bare ruthenium(0001), reaction SiMe2(nOct)(NMe2) → C12H28NSi* + H* (by C-H scission; SiMe2(nOct)(NMe2) = (dimethylamino)dimethyl(octyl)silane), 1.57 nm² cell / r2SCAN+rVV10 (remark: crowded by its periodic images) / C-H distance at the transition state (a bond that the reaction breaks) 1.45 Å / lower bound on the transition state's imaginary frequency 884 cm-1 / zero-point correction to the transition-state energy (relative to the separated reactants) -0.25 eV